{"formula": "O loss from HCHO* to give CH2* and O* on Si-terminated C49-TiSi2(021) (a axis shortest, b axis longest)", "xc": "harmonic transition-state theory on optB88-vdW//rev-vdW-DF2", "remark": "the same calculation in rev-vdW-DF2 missed its lab check on barriers", "300 °C reverse rate constant per site at unit coverages, log10(k/s⁻¹)": -2.7, "base-10 logarithm of the reactive sticking coefficient at 300 °C": 0.0}